Cl/Ru(10-10) (single adatom) by RPBE (remark: not checked against measurements; the program warned about an electronic state; the slab's magnetism may be an artefact) → energy of adsorption from the free atom (negative for stable adsorption) -3.511 eV
gas-phase ion-pair formation e⁻ + TaO(OH)(OtBu)2 → Ta(OH)(OtBu)2⁺ + O⁻ + e⁻ by B2GP-PLYP-D3(BJ)//ωB97X-D3(BJ) (remark: not checked against measurements) → 0 K thermochemical threshold energy 12.22 eV
amorphous 1:1:2 indium-gallium-zinc oxide, O atom (neighbours Ga at 1.82 Å (which has 4 O), Zn at 1.93 Å (4 O), In at 2.17 Å (4 O); 3.04 Å from the defect) at an O vacancy holding one H (charge 0; as H on metal; the missing O was bonded to 1 In and 2 Zn; nearest metals Zn at 1.7 Å, Zn at 2.0 Å, In at 2.3 Å, Zn at 3.0 Å and Zn at 3.1 Å) by r2SCAN meta-GGA (remark: not checked against measurements; a learned potential made the glass; this form is never the stable one in HSE06) → A_iso(¹⁷O) -95.0 MHz, ¹⁷O hyperfine tensor eigenvalue closest to zero -74.0 MHz, principal ¹⁷O hyperfine coupling constant of intermediate magnitude -75.0 MHz, largest-magnitude principal component of the oxygen-17 hyperfine interaction -137 MHz
TaN (space group P-62m), ε-phase structure, in tension along [10-10], other stresses relaxed by r2SCAN meta-GGA → d_min(Ta–N) at peak stress (neighbor pairs of the unstrained lattice) 2.03 Å, longest Ta-N distance at maximum stress among pairs that are neighbours in the undeformed lattice 2.32 Å
amorphous Ga-Zn oxide (Ga:Zn = 1:1), O atom (bonded to 1 Ga and 3 Zn at 1.94 to 2.05 Å), defect-free, quenched sample 6 by LAK on r2SCAN geometries (remark: such values missed their lab check; a learned potential made the glass) → electric quadrupole coupling constant C_Q of the O-17 nucleus 1.44 MHz
amorphous Al2O3 with 7.2 OH per nm², Mo atom (bonded to 4 N) of intact adsorbed Mo(NtBu)2(NMe2)2, coverage 0.45 per nm² by PBEsol ΔSCF on r2SCAN+rVV10 geometries (remark: not checked against measurements; one small patch, and a learned potential made the glass; the surface is metastable, as it has a lower form; at best metastable, as a reacted form is lower; a bond of the surface opens; less sure for a transition metal in a compound) → core-level Mo 3d5/2 binding-energy shift (relative to Mo bonded to 4 N in gaseous Mo(NtBu)2(NMe2)2) 0.66 eV
SiC (carborundum) (space group P63mc, no. 186), Ge_Si at the Si core of the vacancy-type Frank partial dislocation, 4H polytype, b = 1/4[0001], ξ along ⟨11-20⟩, faulted (0001) plane, lowest-energy core among those searched, 12.3 Å line length per defect by r2SCAN meta-GGA (remark: this method missed its lab check in Si) → binding energy to the dislocation in charge state 0 (positive = attractive) 0.41 eV
ZrC (zirconium(IV) carbide) (space group Fm-3m, no. 225), single additional Sn atom, on a C site, having kicked out the C atom by r2SCAN meta-GGA → net Bader charge of tin -0.49 e, magnetic moment on the Sn atom 0 Bohr magnetons, defect relaxation volume 27.0 Å^3, minimum Sn-C distance 2.23 Å, minimum Sn-Zr distance 2.60 Å
am-In2O3, In atom (bonded to 6 O; 3.73 Å from the defect) at an O vacancy holding two H (charge 0; as two H on metals; the missing O was bonded to 3 In; nearest metals In at 2.2 Å, In at 2.3 Å, In at 2.4 Å, In at 3.2 Å and In at 3.2 Å) by HSE06 on r2SCAN geometries (remark: such values missed their lab check, which had only other elements; a learned potential made the glass) → C_Q (e²qQ/h) of ¹¹⁵In -110 MHz
HF2⁻-mediated Ti–O bond scission in the TiO2 model cluster Ti(OH)F2-OTi(OH)3 in water, plus 3 explicit H2O, etchant conc. 1 M, route beginning with attachment of the incoming group to the metal by PBE0-D3(BJ)/SMD//B3LYP-D4 (remark: this method missed its lab check; the metal has fewer neighbors than in many solids, so may react far more easily than its film; the metal may hold too few waters; ωB97M-V's barriers on metals are below measured ones; forms with a further bridge, which can be much lower, were left out) → ΔG‡ at 25 °C (maximum rise in G from the reactants or any prior minimum) 58.2 kJ/mol, base-10 logarithm of the per-bond Eyring rate in s⁻¹ at 25 °C and an etchant concentration of 1 mol L⁻¹ 2.6
hydrogenated a-SiC containing 42 atom % H (Si40C44H60 supercell), one He atom, at one cell's bottleneck, in a ring of 13 Si and 13 C atoms, centred 1.23 Å from the nearest atom of the undisturbed glass, closest contact He to H 1.78 Å by r2SCAN+rVV10 (remark: not checked against measurements; the glass is a bond-switching model) → permeation barrier (highest point on the lowest-barrier path through the glass, relative to the free gas) 0.61 eV, diffusion energy barrier ΔE_diff (top of the easiest pathway through the glass, with the lowest-energy site as zero) 0.62 eV, permeation-barrier zero-point correction ΔE_ZPE 0.05 eV
Al (fcc) sigma-3 (111)[1-10] symmetric tilt grain boundary containing Ni, optimal segregation site, A = 0.83 nm² per solute atom by r2SCAN meta-GGA (remark: may depend on the cell's size) → smallest Ni-Al spacing around the Ni solute 2.74 Å, QTAIM charge of the Ni solute -1.13 e, site volume of the Ni solute from Voronoi tessellation 14.8 Å^3
c-elemental silicon, Al–Al defect pair (Al_Si–Al_Si), net spin moment: 0 μB for charge 0, 1 μB for charge -1 by r2SCAN meta-GGA (remark: such barriers missed their lab check, and real ones can be far lower) → electron capture barrier E_b (classical, CCD, initial charge state q = 0) 0.12 eV, nonradiative electron capture barrier in the Marcus approximation, charge state 0 before capture 0.27 eV, nonradiative hole capture barrier in the Marcus approximation, charge state -1 before capture 0.02 eV
O vacancy near the amorphous ZrO2/amorphous Al2O3 interface, 0.1 Å into the amorphous Al2O3 from interface 1, total charge +2, reaction: H in the O vacancy + H on a nearby anion → the vacancy + H2 by HISS + transition-state theory with a kT/h prefactor (remark: one path at one site in one model; may include a change elsewhere in the stack; not checked against measurements) → base-10 logarithm of the zero-point-corrected forward rate in s⁻¹ at 125 °C 8.7, base-10 logarithm of the zero-point-corrected forward rate in s⁻¹ at 400 °C 10.6
ZnO (zinc monoxide) (space group P63mc, no. 186), hexagonal wurtzite, compressive loading parallel to [0001], cell otherwise free to deform by RPBE → true stress in compression at 0.8% strain 1.09 GPa, true stress in compression at 2% strain 2.63 GPa, true stress in compression at 4% strain 4.93 GPa, true stress in compression at 6% strain 6.70 GPa, true stress in compression at 8% strain 7.95 GPa, true stress in compression at 10% strain 8.47 GPa
a single Ni adatom on Cu(111) under 1.5% of biaxial compression by transition-state theory on RPBE with r2SCAN+rVV10's prefactor (remark: not checked against measurements; functionals disagree on its spin; only a scale, as the barrier is under 3 kT) → adatom hop rate per path along the easy diffusion direction at 25 °C 5.4e+11 s⁻¹, adatom hop rate per path along the easy diffusion direction at 100 °C 7.1e+11 s⁻¹, adatom hop rate per path along the easy diffusion direction at 250 °C 9.8e+11 s⁻¹, adatom hop rate per path along the easy diffusion direction at 400 °C 1.2e+12 s⁻¹